{"compound": "Mg4Hg3P2 (magnesium mercury phosphide)", "space_group": "P-3m1", "method": "PBEsol", "crystallographic density D_x [g/cm3]": 7.09, "density of states at the Fermi level [per eV per atom]": 0.32}
{"compound": "ThCuPO", "space_group": "P4/nmm", "method": "HSE06", "crystallographic density D_x [g/cm3]": 9.07}
{"compound": "Chevrel-phase BaMo6S8", "method": "PBEsol", "crystallographic density D_x [g/cm3]": 5.71, "density of states at the Fermi level [per eV per atom]": 0.65}
{"compound": "tetragonal OPd", "method": "r²SCAN", "crystallographic density D_x [g/cm3]": 8.11, "density of states at the Fermi level [per eV per atom]": 0.20, "experiment": "density 8.3 g/cm³"}
{"compound": "SrPt2Zn2 intermetallic", "space_group": "I4/mmm", "method": "r²SCAN", "crystallographic density D_x [g/cm3]": 10.25, "decomposition energy ΔE_d (compound minus competing phases) [meV/atom]": 14, "E_coh per atom [eV/atom]": 3.97, "density of states at the Fermi level [per eV per atom]": 0.32}
{"compound": "N2Na2O5", "space_group": "P1", "method": "PBEsol", "crystallographic density D_x [g/cm3]": 2.11}
{"compound": "Ta2Se (tantalum selenide)", "space_group": "P4/nmm", "method": "optB86b-vdW", "crystallographic density D_x [g/cm3]": 12.91, "density of states at the Fermi level [per eV per atom]": 0.686}
{"compound": "Li3La7(BO3)8", "space_group": "P1", "method": "r²SCAN", "crystallographic density D_x [g/cm3]": 4.88, "decomposition energy ΔE_d (compound minus competing phases) [meV/atom]": 25, "E_coh per atom [eV/atom]": 6.73}
{"compound": "tetragonal LiO2Y", "space_group": "I4_1/amd", "method": "r2SCAN+rVV10", "crystallographic density D_x [g/cm3]": 4.21, "decomposition energy ΔE_d (compound minus competing phases) [meV/atom]": 34, "E_coh per atom [eV/atom]": 6.10, "experiment": "LiO2Y (phase not stated): density 4.12 g/cm³"}
{"compound": "AuPb2 intermetallic", "space_group": "Fm-3m", "method": "r²SCAN", "crystallographic density D_x [g/cm3]": 11.98, "decomposition energy ΔE_d (compound minus competing phases) [meV/atom]": 31, "E_coh per atom [eV/atom]": 3.07, "density of states at the Fermi level [per eV per atom]": 0.65}
{"compound": "BeF4Ge", "space_group": "Pmn2_1", "method": "PBEsol", "crystallographic density D_x [g/cm3]": 3.18}
{"compound": "N4OTi5", "space_group": "R-3m", "method": "r²SCAN", "crystallographic density D_x [g/cm3]": 5.41, "decomposition energy ΔE_d (compound minus competing phases) [meV/atom]": 29, "E_coh per atom [eV/atom]": 6.63, "density of states at the Fermi level [per eV per atom]": 0.48}